Simulation summary

Interstitial Tl in TlBiTe2 in R-3m (in the growth that favours it most) was studied in r2SCAN+rVV10 with HSE06 band edges, where its formation energy for E$_{F}$ in the middle of the band gap equals 1.29 eV.
Within r2SCAN with HSE06 band edges, Va$_{Ag}$ in tetragonal InAgS$_{2}$ (in the growth that favours it most) is found to have a formation energy for E$_{F}$ in the middle of the band gap of 0.57 eV.